First-principles data

With TASK, we obtain for a gallium vacancy near the interface of Al2O3 with the (110) surface of In0.5Ga0.5As (9.1 Å into the In0.5Ga0.5As from interface 2, the lower (110) face of In0.5Ga0.5As against Al2O3, at a site bonded to 4 As) (remark: one site in one model; the defect moves or rebonds away from this site; the same calculation in HSE06 missed its lab check) a trap energy E_T − E_V for the +1/-3 transition, with respect to the In0.5Ga0.5As valence band of 0.42 eV. With r2SCAN ΔSCF on r2SCAN+rVV10 geometries, we obtain for a C atom (in C2H6N; bonded to 3 H and N; C-N 1.48 Å; one of 2 alike) of the adsorbed product of the step Hf(NMe2)3* → Hf(NMe2)2* + NMe2* (earlier: Hf(NMe2)4 dissociates at its bond to NMe2) on bare amorphous InGaZnO4 substrate (coverage 0.86 per nm²) (remark: its lab check passed, but had no case like this; one small patch, and a learned potential made the glass; the product may have lower forms) an E_B(C 1s) (adsorbate-free surface E_vac = 0, calibrated to one experimental line) of 291.57 eV. With r2SCAN on r2SCAN+rVV10 geometries, we obtain for a surface Ti atom (bonded to 5 N, and to I of the adsorbate; 0.1 Å below the adsorbate-free surface's top heavy atom) beside intact adsorbed HI on bare TiN (100) substrate (coverage 0.86 per nm²) (remark: at best metastable, as a reacted form is lower) an initial-state Bader charge of Ti (no core hole) of 1.80 e and a Ti Bader charge (core-hole state, incl. hole charge) of 1.43 e. With r²SCAN, we obtain for Ge (Fd-3m) with O on 0.781% of the Ge sites (3.4×10²⁰ cm⁻³) (periodic array of neutral dopants, at the undoped r2SCAN lattice, site symmetry mm2, no spin-orbit coupling, conduction band edge taken at L) (remark: not checked against measurements; another form is close in energy, and other methods may prefer it; its carriers are neither clearly free nor bound) a Γ-valley energy relative to the conduction band minimum in the undoped host of -0.061 eV, a doping-induced shift of the Γ valley relative to the conduction band edge of 0.004 eV, an energy separation of the Δ valley at 0.81 ΓX from the conduction band edge in the undoped material of 0.345 eV and a doped-minus-undoped energy of the conduction valley at fraction 0.81 along Γ–X, each referenced to its own band edge of 0.027 eV. With one-shot HSE06 on r2SCAN+rVV10 orbitals and geometries, we obtain for a free-standing (-111) film of 6 cation layers cut from monoclinic (P21/c) ZrO2 (bare, doped with 1 Be for Zr and 1 O vacancy per 44 Å² cell, dopants in the second cation layer) (remark: not checked against measurements; includes a lasting rearrangement of the host; includes a move of the O vacancy to the surface; the k-mesh can miss a band edge) an IE (dopant-side face) of 7.32 eV, an ionization potential on the side away from the dopants of 7.58 eV, an electron affinity χ on the dopant side of 2.20 eV, an electron affinity of the far surface of 2.46 eV and a calculated energy gap (counting any surface states) of 5.12 eV. Calculations on a surface Ti atom (bonded to 6 O; 1.5 Å below the adsorbate-free surface's top heavy atom) beside the adsorbed product of the step O-H* + Ti(OMe)4 → O-Ti(OMe)3* + MeOH on hydroxylated anatase TiO2(001), with 4.7 terminal OH per nm² (coverage 0.78 per nm²) with HSE06 ΔSCF on r2SCAN+rVV10 geometries (remark: its lab check passed, but had no case like this; the real surface's full reconstruction is left out; its calibration, in a metal, may not carry over; the product may have lower forms; less sure, as electrons probably drifted into a level that the hole pulls down; less sure for a transition metal in a compound) yield an E_B(Ti 2p3/2) (adsorbate-free surface E_vac = 0, calibrated to one experimental line) of 463.85 eV. Calculations on Si–Si bond rupture in aqueous medium with F⁻ as the etching species (silicon represented by the cluster SiH(SiH3)2–SiH3) (2 further explicit waters, etchant at 1 mol/L, an alternative to the lowest path found, direct path with no adduct) with r2SCAN-D4/SMD//B3LYP-D4 (remark: this method missed its lab check; rough, as a constrained structure stands in for a saddle) yield a Gibbs free energy of activation ΔG‡ at 25 °C for the greatest climb from the reactants or any previously reached minimum of 106.5 kJ mol⁻¹. Calculations on a hydroxyl's O at interstitial H (charge -1; with two electrons trapped on metals) in amorphous oxide of Ga and Zn in the atomic ratio 2:1 with LAK on r2SCAN geometries (remark: such values missed their lab check; a learned potential made the glass; some sites may ionize in a larger cell; some sites aren't minima in HSE06; most sites include a lasting rearrangement of the glass) yield a mean abs(C_Q) of ¹⁷O bonded to 1 Ga and 2 Zn (10 sites) of 5.38 MHz.